Q: What does PBEsol give for monoclinic Cu$_2$B$_2$SSe$_3$ [No. 5] (ordered C2 structure with 42% unlike-atom pairs) (remark: doubtful: it relaxed to a cell whose proportions differ from the given one's by over 8%)?
A: The relative energy vs. the C2 ordering with 50% heteroatomic pairs is 6.888 meV per atom and the orientationally averaged effective hole mass (harmonic average) is 0.407 m₀.